DFT results

Crystal & Symmetry & System & Method & Maximum dynamically screened moment of a d shell in the paramagnetic state [μ_B] & Largest instantaneous d-shell moment m$_{inst}$ [μ_B] \\
\hline
Hf-Ni-Al compound HfNi$_{4}$Al$_{3}$ & P4/mmm, #123 & point defect Va$_\text{Hf}^{×}$, 32-site supercell & PBEsol+DMFT & 0.062 & 0.988 \\